Simulation summary

O-covered RuAl(110) at a coverage of 16.0 O atoms/nm², starting from the clean surface, reaction 1/2 O2(g) → O(surface), 1.00 nm² cell
functional: rev-vdW-DF2//r²SCAN+rVV10
remark: r2SCAN+rVV10 missed its lab check; a rebuilt layer, which a real surface needn't reach; r2SCAN+rVV10's magnetism here may be an artefact
average reaction energy from zero to this coverage: -3.88 eV
mean reaction energy between 12.0 nm⁻² and this coverage: -4.84 eV

initially clean amorphous Al₂O₃ with 0.9 O atoms per nm² each replaced by 2 F, reaction O(surface) + 2 HF(g) → 2 F(surface) + H2O(g), 1.11 nm² cell
functional: rev-vdW-DF2//r²SCAN+rVV10
remark: not checked against measurements; a rebuilt layer, which a real surface needn't reach; one patch of a glass that a learned potential made; the slab may be too thin
average reaction energy from zero to this coverage: -2.90 eV

otherwise bare NiSi(010) slab (Pnma, with b the smallest lattice parameter) carrying 0.9 Br adatoms per nm², reaction 1/2 Br2(g) → Br(surface), 1.13 nm² cell
functional: r²SCAN+rVV10
remark: not checked against measurements; the starting surface has a lower form
average reaction energy from zero to this coverage: -2.24 eV

HBr/InP(110) (2.0 molecules nm⁻² adsorbed on the clean surface), reaction HBr(g) → HBr(surface, split or whole), 1.47 nm² cell
functional: r²SCAN+rVV10
remark: this method missed its lab check on metals
average reaction energy from zero to this coverage: -1.87 eV
mean reaction energy between 0.7 nm⁻² and this coverage: -1.94 eV

Si(100)-p(2×2) + 5.1 Br/nm², adsorbed on the bare buckled-dimer surface, reaction Br(g) → Br(surface), 1.18 nm² cell
functional: HSE06//r²SCAN+rVV10
remark: r2SCAN+rVV10 missed its lab check on metals
average reaction energy from zero to this coverage: -3.41 eV

amorphous HfO₂ with 6.7 OH/nm² after adsorption of 1.7 HF/nm², reaction HF(g) → HF(surface, split or whole), 1.20 nm² cell
functional: rev-vdW-DF2//r²SCAN+rVV10
remark: not checked against measurements; a rebuilt layer, which a real surface needn't reach; one patch of a glass that a learned potential made
average reaction energy from zero to this coverage: -1.53 eV
mean reaction energy between 0.8 nm⁻² and this coverage: -1.53 eV

hydroxylated α-quartz SiO₂(0001) (9.7 geminal silanols/nm²) after adsorption of 4.2 HCl/nm², reaction HCl(g) → HCl(surface, split or whole), 1.44 nm² cell
functional: r²SCAN+rVV10
remark: not checked against measurements
average reaction energy from zero to this coverage: -0.37 eV
mean reaction energy between 2.8 nm⁻² and this coverage: -0.48 eV

initially clean β-Si₃N₄(101̄0) surface after adsorption of 1.5 HCl molecules per nm², reaction HCl(g) → HCl(surface, split or whole), 1.32 nm² cell
functional: HSE06//r²SCAN+rVV10
remark: not checked against measurements; a rebuilt layer, which a real surface needn't reach
average reaction energy from zero to this coverage: -4.22 eV
mean reaction energy between 0.8 nm⁻² and this coverage: -4.33 eV

Cl-substituted hydroxylated β-Ga₂O₃(010) (2.9 OH/nm² replaced, out of 5.8 terminal and 5.8 bridging OH/nm²), reaction OH(surface) + HCl(g) → Cl(surface) + H2O(g), 1.37 nm² cell
functional: RPBE//r²SCAN+rVV10
remark: not checked against measurements
average reaction energy from zero to this coverage: -0.52 eV
mean reaction energy between 0.7 nm⁻² and this coverage: -0.51 eV

initially bare Cu(100), after adsorbing 1.0 O per nm², reaction O(g) → O(surface), 1.01 nm² cell
functional: rev-vdW-DF2//r²SCAN+rVV10
remark: r2SCAN+rVV10 missed its lab check
average reaction energy from zero to this coverage: -5.09 eV

initially clean W(110) after adsorption of 7.1 O atoms per nm², reaction 1/2 O2(g) → O(surface), 0.85 nm² cell
functional: RPBE//r²SCAN+rVV10
remark: r2SCAN+rVV10 missed its lab check
average reaction energy from zero to this coverage: -3.82 eV
mean reaction energy between 4.7 nm⁻² and this coverage: -3.79 eV

rearranged form of hydroxylated hexagonal La2O3(0001), with OH, after replacing 7.5 OH per nm² by F, reaction OH(surface) + HF(g) → F(surface) + H2O(g), 1.20 nm² cell
functional: HSE06//r²SCAN+rVV10
remark: not checked against measurements
average reaction energy from zero to this coverage: -0.84 eV
mean reaction energy between 5.0 nm⁻² and this coverage: -0.76 eV

initially bare Ge(100), with buckled dimers (p(2×2)), after adsorbing 1.6 O per nm², reaction 1/2 O2(g) → O(surface), 1.28 nm² cell
functional: r²SCAN+rVV10
remark: this method missed its lab check on metals; a rebuilt layer, which a real surface needn't reach
average reaction energy from zero to this coverage: -2.58 eV
mean reaction energy between 0.8 nm⁻² and this coverage: -2.67 eV

initially clean Rh(111) after adsorption of 4.0 H atoms per nm², reaction H(g) → H(surface), 0.75 nm² cell
functional: r²SCAN+rVV10
remark: this method missed its lab check; r2SCAN+rVV10's magnetism here may be an artefact
average reaction energy from zero to this coverage: -2.96 eV

initially clean Mo(100) after adsorption of 7.6 S atoms per nm², reaction H2S(g) → S(surface) + H2(g), 0.79 nm² cell
functional: RPBE//r²SCAN+rVV10
remark: r2SCAN+rVV10 missed its lab check; r2SCAN+rVV10's magnetism here may be an artefact
average reaction energy from zero to this coverage: -2.39 eV

AlN(10-10), with one NH2 on each top Al and one H on each top N, after replacing 4.3 NH2 per nm² by F, reaction NH2(surface) + 1/2 F2(g) → F(surface) + 1/2 N2(g) + H2(g), 0.93 nm² cell
functional: r²SCAN+rVV10
remark: not checked against measurements
average reaction energy from zero to this coverage: -3.17 eV